* intermediate of the gas-phase ligand exchange Ni(CH2CHCH2)Cp + BCl3 → NiCpCl + BCl2CH2CHCH2, singlet, with both the old and the new bonds: ωB97X-D3(BJ) Ni-C distance (bond that the reaction breaks) 2.05 Å, Ni-C Mayer bond order (bond that the reaction breaks) 1.15, B-Cl distance (bond that the reaction breaks) 2.01 Å, B-Cl Mayer bond order (bond that the reaction breaks) 0.71, Ni-Cl distance (bond that the reaction forms) 2.20 Å, Ni-Cl Mayer bond order (bond that the reaction forms) 0.66
* intermediate of the gas-phase ligand exchange Ni(CH2CHCH2)Cp + SiF4 → NiCpF + SiF3CH2CHCH2, singlet, with both the old and the new bonds: ωB97X-D3(BJ) Ni-C distance (bond that the reaction breaks) 2.03 Å, Ni-C Mayer bond order (bond that the reaction breaks) 1.22, Si-F distance (bond that the reaction breaks) 1.90 Å, Si-F Mayer bond order (bond that the reaction breaks) 0.51, Ni-F distance (bond that the reaction forms) 1.87 Å, Ni-F Mayer bond order (bond that the reaction forms) 0.45